First-principles data

Calculations on Mn2FeNi (space group Cm) with DFT-PBEsol yield a mean density of states in a window of roughly ±0.4 eV centred on E_F of 1.421 states/eV per atom.